Relaxed structures from a DFT study of the reaction SiHCl3* → SiCl3* + H* on Ni/Si-terminated NiSi(111) precovered with 2.6 PF3 per nm²

They can include metastable forms and reference structures, such as a clean host or a free molecule. Learned potentials proposed many of the starting structures, and made any amorphous part.

A slab (F9Ni42P3Si48), relaxed in rev-vdW-DF2 with the first 51 atoms held:
102
Lattice="12.2077 0 0 -3.6401 9.4845 0 0 0 27.5" pbc="T T F"
Si 10.925 0.632 6
Si 5.643 3.794 6
Si 0.36 6.955 6
Ni 10.224 2.833 6.214
Ni 4.942 5.995 6.214
Ni -0.341 9.156 6.214
Si 5.426 0.475 6.349
Si 0.144 3.637 6.349
Si 7.069 6.798 6.349
Si 1.746 1.488 6.425
Si 8.671 4.65 6.425
Si 3.389 7.811 6.425
Ni 3.874 2.291 6.56
Ni -1.409 5.453 6.56
Ni 5.516 8.614 6.56
Si 8.455 1.331 6.774
Si 3.172 4.492 6.774
Si -2.11 7.654 6.774
Ni 6.365 2.25 7.511
Ni 1.083 5.412 7.511
Ni 8.008 8.573 7.511
Ni -0.119 1.743 7.78
Ni 6.806 4.905 7.78
Ni 1.523 8.066 7.78
Si 9.998 2.662 8.517
Si 4.716 5.824 8.517
Si -0.567 8.985 8.517
Ni 2.372 1.702 8.731
Ni 9.297 4.863 8.731
Ni 4.015 8.025 8.731
Si 6.102 0.357 8.942
Si 4.499 2.505 8.866
Si 0.82 3.518 8.942
Si -0.783 5.667 8.866
Si 7.745 6.68 8.942
Si 6.142 8.828 8.866
Ni 8.229 1.16 9.077
Ni 2.947 4.321 9.077
Ni -2.336 7.483 9.077
Si 0.603 0.2 9.291
Si 7.528 3.361 9.291
Si 2.246 6.522 9.291
Ni 10.721 1.119 10.028
Ni 5.438 4.28 10.028
Ni 0.156 7.441 10.028
Ni 4.236 0.612 10.296
Ni -1.046 3.773 10.296
Ni 5.879 6.934 10.296
Si 2.147 1.531 11.033
Si 9.072 4.692 11.033
Si 3.789 7.854 11.033
Ni 6.72 0.561 11.215
Ni 1.437 3.722 11.216
Ni 8.363 6.884 11.216
Si 8.864 1.375 11.392
Si 5.164 2.378 11.445
Si 3.582 4.537 11.392
Si -0.119 5.54 11.445
Si -1.701 7.698 11.392
Si 6.806 8.702 11.444
Ni 0.383 0.001 11.564
Ni 7.308 3.163 11.564
Ni 2.025 6.324 11.564
Si -0.322 2.221 11.856
Si 6.603 5.382 11.856
Si 1.321 8.544 11.856
Ni 2.865 0.001 12.581
Ni 9.79 3.162 12.582
Ni 4.507 6.324 12.582
Ni 3.263 2.651 12.797
Ni -2.019 5.812 12.797
Ni 4.906 8.974 12.797
Si 6.546 0.36 13.589
Si 1.262 3.522 13.59
Si 8.189 6.682 13.589
Ni 5.718 2.564 13.657
Ni 0.434 5.726 13.658
Ni 7.361 8.887 13.656
Si 0.923 0.08 13.902
Si 7.848 3.241 13.902
Si 2.564 6.402 13.902
Si 9.448 1.254 13.974
Si 4.165 4.415 13.975
Si -1.118 7.577 13.975
Si 4.133 1.087 14.244
Ni -0.537 1.956 14.196
Si -1.152 4.249 14.247
Ni 6.388 5.118 14.196
Si 5.776 7.41 14.244
Ni 1.106 8.279 14.196
P -0.478 1.999 16.305
P 6.454 5.161 16.305
P 1.172 8.327 16.304
F 0.65 2.845 17.016
F 7.591 5.999 17.01
F 2.307 9.17 17.007
F 11.962 0.637 17.069
F 6.675 3.799 17.07
F 1.399 6.968 17.073
F 10.499 2.505 17.158
F 5.231 5.681 17.161
F -0.052 8.844 17.16
